Within r²SCAN+rVV10, amorphous Sb33Se36Te31 (remark: a learned potential made the glass; this method failed its lab check; its conductivities tend to be low) is found to have a thermal conductivity (Allen-Feldman, 300 K) of 0.171 W/(m K) and a coefficient of thermal diffusivity at 300 K of 0.139 mm²/s.

amorphous In90Zn10 oxide was studied in r²SCAN+rVV10 (remark: a learned potential made the glass; this method failed its lab check; its conductivities tend to be low), where its thermal conductivity (Allen-Feldman, 300 K) equals 0.782 W/(m K) and its coefficient of thermal diffusivity at 300 K equals 0.319 mm²/s.

Within r²SCAN+rVV10, amorphous In0.35Sn0.35Mg0.3O1.53 (remark: a learned potential made the glass; this method failed its lab check; its conductivities tend to be low) is found to have a thermal conductivity (Allen-Feldman, 300 K) of 0.820 W/(m K) and a coefficient of thermal diffusivity at 300 K of 0.325 mm²/s.

Within r²SCAN+rVV10, amorphous Ge0.18Te0.12Se0.7 (remark: a learned potential made the glass; this method failed its lab check; its conductivities tend to be low) is found to have a thermal conductivity (Allen-Feldman, 300 K) of 0.126 W/(m K) and a coefficient of thermal diffusivity at 300 K of 0.100 mm²/s.

amorphous La0.66Si0.19Zr0.15O1.67 was studied in r²SCAN+rVV10 (remark: a learned potential made the glass; this method failed its lab check; its conductivities tend to be low), where its thermal conductivity (Allen-Feldman, 300 K) equals 0.682 W/(m K) and its coefficient of thermal diffusivity at 300 K equals 0.324 mm²/s.

amorphous aluminum barium strontium oxynitride (Ba/(Al+Ba+Sr) = 0.12, Sr/(Al+Ba+Sr) = 0.12, N/(N+O) = 0.31) was studied in r²SCAN+rVV10 (remark: a learned potential made the glass; this method failed its lab check; its conductivities tend to be low), where its thermal conductivity (Allen-Feldman, 300 K) equals 0.877 W/(m K) and its coefficient of thermal diffusivity at 300 K equals 0.417 mm²/s.

amorphous Ta0.6Hf0.4O2.3 was studied in r²SCAN+rVV10 (remark: a learned potential made the glass; this method failed its lab check; its conductivities tend to be low), where its thermal conductivity (Allen-Feldman, 300 K) equals 0.741 W/(m K) and its coefficient of thermal diffusivity at 300 K equals 0.314 mm²/s.

amorphous As33Ga12Se55 was studied in r²SCAN+rVV10 (remark: a learned potential made the glass; this method failed its lab check; its conductivities tend to be low), where its thermal conductivity (Allen-Feldman, 300 K) equals 0.163 W/(m K) and its coefficient of thermal diffusivity at 300 K equals 0.117 mm²/s.

Within r²SCAN+rVV10, amorphous silicon zirconium oxynitride (Zr/(Si+Zr) = 0.07, N/(N+O) = 0.87) (remark: a learned potential made the glass; this method failed its lab check; its conductivities tend to be low) is found to have a thermal conductivity (Allen-Feldman, 300 K) of 1.26 W/(m K) and a coefficient of thermal diffusivity at 300 K of 0.619 mm²/s.

Within r²SCAN+rVV10, amorphous In79Zn21 oxide (remark: a learned potential made the glass; this method failed its lab check; its conductivities tend to be low) is found to have a thermal conductivity (Allen-Feldman, 300 K) of 0.829 W/(m K) and a coefficient of thermal diffusivity at 300 K of 0.324 mm²/s.

Within r²SCAN+rVV10, amorphous In0.39Sn0.39Ge0.22O1.8 (remark: a learned potential made the glass; this method failed its lab check; its conductivities tend to be low) is found to have a thermal conductivity (Allen-Feldman, 300 K) of 0.742 W/(m K) and a coefficient of thermal diffusivity at 300 K of 0.306 mm²/s.

Within r²SCAN+rVV10, amorphous Hf0.49Si0.26La0.25O1.88 (remark: a learned potential made the glass; this method failed its lab check; its conductivities tend to be low) is found to have a thermal conductivity (Allen-Feldman, 300 K) of 0.669 W/(m K) and a coefficient of thermal diffusivity at 300 K of 0.298 mm²/s.

amorphous Ti66La34 oxide was studied in r²SCAN+rVV10 (remark: a learned potential made the glass; this method failed its lab check; its conductivities tend to be low), where its thermal conductivity (Allen-Feldman, 300 K) equals 0.891 W/(m K) and its coefficient of thermal diffusivity at 300 K equals 0.367 mm²/s.

Within r²SCAN+rVV10, amorphous As44Se56 (remark: a learned potential made the glass; this method failed its lab check; its conductivities tend to be low) is found to have a thermal conductivity (Allen-Feldman, 300 K) of 0.154 W/(m K) and a coefficient of thermal diffusivity at 300 K of 0.114 mm²/s.

amorphous Al0.7Si0.22Ti0.08O1.65 was studied in r²SCAN+rVV10 (remark: a learned potential made the glass; this method failed its lab check; its conductivities tend to be low), where its thermal conductivity (Allen-Feldman, 300 K) equals 1.28 W/(m K) and its coefficient of thermal diffusivity at 300 K equals 0.551 mm²/s.

Within r²SCAN+rVV10, amorphous Sn0.57In0.2Ga0.14Zn0.09O1.74 (remark: a learned potential made the glass; this method failed its lab check; its conductivities tend to be low) is found to have a thermal conductivity (Allen-Feldman, 300 K) of 0.834 W/(m K) and a coefficient of thermal diffusivity at 300 K of 0.329 mm²/s.